First-principles data

Compound	Symmetry	Theory	Remark	Formation energy [eV/atom]	observed
Sc2CI2	P-3m1	r2SCAN+D3(BJ)	-	-1.28	-
Cd6Ag2Ga	P-3m1	PET-MAD-S 1.6 (machine-learned potential)	-	0.04	-
AgAu2InSn2	P-4m2	GGA-PBEsol	-	-0.16	-
Ni9ZnSi2	P4/mmm	PET-OMat-S (machine-learned potential)	-	-0.34	-
Ga2Ti2O7	C2/m	HSE	-	-2.58	-
Mg3SnSeTe3	R3m	optB88-vdW	doubtful: it includes the strain energy of another functional's geometry	-0.81	-
CsCl-type yttrium monoantimonide	-	GGA-PBEsol	-	-0.87	YSb (NaCl type, Fm-3m): formation enthalpy -1.15 eV/atom
Nb5MoRu4	P4/mmm	SevenNet-l3i5 (machine-learned potential)	-	-0.19	-